Simulation summary

Within TM, Cs2ScLuS4 (P-3m1) is found to have a mean electron mass of 0.54 electron masses.

Within r2SCAN+D3(BJ)-ATM, YSc3O8 (Cm, No. 8) ((010) plane strained biaxially by +1.6%, remaining dimensions unchanged) is found to have a mean electronic relative permittivity of 4.326 and a long-wavelength refractive index (mean over directions) of 2.080.